{"compound": "cubic SiB₆", "method": "DFT (LDA)", "remark": "without LO-TO splitting", "top zone-centre optical mode [1/cm]": 1338}
{"compound": "L12 Pt3Sn", "space_group": "Pm-3m", "method": "DFT (r2SCAN)", "unit-cell parameter a [Å]": 4.025, "density ρ [g/cm3]": 17.92, "average nearest-neighbour interatomic distance [Å]": 2.846, "d_min(Pt–first shell) [Å]": 2.846, "maximum distance from Pt to its first-shell neighbors [Å]": 2.846, "measured": "a = 3.998 Å (Cu3Au type (L1_2), from Sn-rich two-phase alloys, X-ray diffraction)"}
{"compound": "Rh₃NbTi₂", "space_group": "P4/mmm, No. 123", "method": "hybrid DFT (HSE06)", "min. optical phonon freq. at Γ (imag. as negative) [1/cm]": 55.79}
{"compound": "ZnS", "space_group": "R3m, No. 160", "system": "(0001)-plane biaxial strain: +4.5%", "method": "hybrid DFT (HSE06)", "theoretical smallest valence-to-conduction band gap at the same k-point [eV]": 2.838, "strain energy per atom [meV per atom]": 35.85, "⟨σ_∥⟩ (tension positive) [GPa]": 5.989, "measured": "unstrained ZnS (zincblende, F-43m): band gap = 3.7 eV (300 K)"}
{"compound": "Ta₃NaRb₂O₉", "space_group": "P3̄m1, No. 164", "method": "DD-r2SCANH", "theoretical smallest valence-to-conduction band gap at the same k-point [eV]": 4.352}
{"compound": "α-Mg₂C₃", "system": "+6.75% shear, axes [001] and [010]", "method": "DFT-PBEsol", "static dielectric constant": 10.8}
{"compound": "GaCuLaSc", "space_group": "F4̄3m, No. 216", "method": "PET-MAD-S 1.6 (machine-learned potential)", "heat of formation [eV per atom]": -0.35}
{"compound": "RuMn₂C₆As₆", "space_group": "P3̄1m, No. 162", "method": "DFT (r2SCAN)", "heat of formation [eV per atom]": 1.14}